Simulation summary

Q: What does DD-PBE0 give for N_O in amorphous In-Zn oxide (In:Zn = 1:3) (on a fourfold-coordinated O site with Zn neighbors at 1.96, 1.96, 2.00 and 2.05 Å in the defect-free host) (remark: a learned potential made the glass; not checked against measurements, and a related check on crystals missed; a single hole may be bound too weakly; one site in one model)?
A: The effective correlation energy U is 0.28 eV.

Task: estimate the HSE06 (relaxed in HSE06) result for the molecular O2 interstitial defect in amorphous GaZnO (Ga/Zn = 2/1) (site bordering a void, molecular O2 with S = 1 for q = 0, O–Zn bond length 2.34 Å, other O without metal bonds) (remark: a learned potential made the glass; not checked against measurements, and a related check on crystals missed; one site in one model; includes a lasting rearrangement of the glass).
Answer: effective correlation energy U 0.49 eV